Formula  Space group  Method  Result
Fe2Ni8In  C2/m  r²SCAN  local magnetic moment on Fe 3.10 Bohr magnetons; local magnetic moment on In -0.03 Bohr magnetons
RbFeCrS3  P21/m  r²SCAN  local magnetic moment on Fe 3.20 Bohr magnetons; local magnetic moment on Cr -2.70 Bohr magnetons
GdRu2Ge2  I4/mmm  r²SCAN  local magnetic moment on Gd 7.11 Bohr magnetons
Ce5CmN6  C2/m  r²SCAN  local magnetic moment on Cm 6.48 Bohr magnetons
NaBaFeAmO6  F-43m  r2SCAN+U  local magnetic moment on Fe 3.80 Bohr magnetons; local magnetic moment on Am 3.54 Bohr magnetons
MgMnSbO6  P-31c  r2SCAN+U  local magnetic moment on Mn 2.58 Bohr magnetons; local magnetic moment on O -0.15 Bohr magnetons
YbFeO4  I4_1/amd  r2SCAN+U  local magnetic moment on Yb -0.94 Bohr magnetons; local magnetic moment on Fe 2.42 Bohr magnetons
(NH4)3KCu2Cl8·4H2O  P-4  r2SCAN+U+rVV10  local magnetic moment on Cu 0.70 Bohr magnetons
Tl2CrBr4  I4/mmm  r2SCAN+U+rVV10  local magnetic moment on Cr 3.64 Bohr magnetons
WMnRhIr  Pmmm  r²SCAN  local magnetic moment on W -0.63 Bohr magnetons; local magnetic moment on Mn 2.99 Bohr magnetons; local magnetic moment on Rh -0.09 Bohr magnetons; local magnetic moment on Ir -0.07 Bohr magnetons
TiNi2Ru  P4/mmm  r²SCAN  local magnetic moment on Ti -0.19 Bohr magnetons; local magnetic moment on Ni 0.50 Bohr magnetons; local magnetic moment on Ru 0.58 Bohr magnetons
RbLi2PuCl6  R-3  r2SCAN+rVV10  local magnetic moment on Pu 4.70 Bohr magnetons